- Bi$_2$OF$_4$ (Cmcm, #63), (0 1 0) surface plane: r²SCAN+rVV10 semi-local DFT ionization potential (IP) 8.24 eV, electron affinity (semilocal DFT) 5.04 eV
- BiCu2O4 (I41/a): r²SCAN+U+rVV10 shear modulus 50 GPa, Young's modulus E 135 GPa
- CaSr$_2$F$_6$ (I4/mmm, #139): r²SCAN+rVV10 formation energy per atom -4.27 eV per atom
- Nb$_8$K$_7$O$_{24}$ (Pm$\bar{3}$m, #221): r²SCAN cell volume per atom 13.0 Å^3/atom
- FeAsSe (P21/c), (11-1) surface, no spin: r²SCAN surface formation energy 1.22 J/m2
- FrPaO3 (Pm-3m): r²SCAN net magnetization 0.00 μ_B/atom
- W$_3$Sb$_2$O$_{12}$ (R32, #155): r²SCAN+U+rVV10 shear modulus 34 GPa, Young's modulus E 84 GPa
- Ca7Co8N8 (P-4m2): r²SCAN formation energy per atom -0.55 eV per atom
- CaMgAl4C4 (P-3m1): evGW0 theoretical band gap 2.08 eV
- Pt$_2$As (I4/mmm, #139): r²SCAN crystallographic density D$_x$ 14.91 g/cm^3, energy relative to competing phases 134 meV per atom, E$_{coh}$ 4.90 eV per atom, Fermi-level density of states 0.32 per eV per atom
- Ta$_2$Cd$_4$O$_9$ (P$\bar{3}$c1, #165): r²SCAN formation energy per atom -2.09 eV per atom
- ReB3 (R-3m): r²SCAN formation energy per atom -0.12 eV per atom
- NbRuO$_4$ (P2$_1$/c, #14): r²SCANh theoretical minimum direct band gap 1.06 eV, crystallographic density D$_x$ 6.57 g/cm^3, energy relative to competing phases 38 meV per atom
- Ga4Al5Sb9 (P3m1), interstitial H: the study of a defect (r²SCAN+rVV10, against HSE06's band edges) ΔH$_f$ of the defect at E$_F$ = E$_{VBM}$ + E$_g$/2 in its most favorable growth limit 1.62 eV
- GaScBa (P$\bar{6}$2m, #189), (30$\bar{3}$1) surface plane: GGA-PBEsol surface formation energy 0.60 J/m2
- ThLa$_2$O$_5$ (R$\bar{3}$m, #166): HSE theoretical band gap 5.56 eV
- GaNi$_{12}$B$_5$ (Immm, #71): r²SCAN formation energy per atom -0.27 eV per atom
- AgLiKSbSe$_2$S$_2$ (C2, #5): HSE theoretical minimum direct band gap 2.03 eV
- Li2MgSnSe4 (P21): the study of doping limits (r²SCAN+rVV10, against HSE06's band edges) E$_{pin}$(p-type) − E$_{VBM}$ 1.01 eV, n-type Fermi-level pinning position below the conduction band edge 1.05 eV, min(n-type doping limit below CBM, p-type doping limit above VBM) 1.01 eV
- Sn2O3 (R-3): HSE theoretical minimum direct band gap 3.53 eV, theoretical band gap with SOC 3.52 eV, crystallographic density D$_x$ 5.04 g/cm^3, energy relative to competing phases 47 meV per atom
- Na2YRu4P4 (I4/mmm): r²SCAN cell volume per atom 16.8 Å^3/atom
- ZnCr$_2$Ti$_2$Si$_7$ (C2/c, #15): r²SCAN shear modulus 108 GPa, Young's modulus E 256 GPa
- CuCa$_2$O$_2$I$_2$ (P4/mcc, #124): r²SCAN+U+rVV10 cell volume per atom 22.3 Å^3/atom
- Tl$_2$Hf$_2$N (P$\bar{3}$m1, #164), (0001) surface plane: r²SCAN workfunction 4.42 eV